Calculated properties

With HSE06 hybrid DFT, we obtain for tetragonal CuMgSb in #120 a theoretical least direct gap of 0.72 eV.